Simulation summary

Formula, Space group, Case, Theory, E_vac − E_VBM [eV]
rhombohedral scandium(III) selenide, R-3m, "two-dimensional (2D) nanosheet, 2L", sX-LDA, 7.09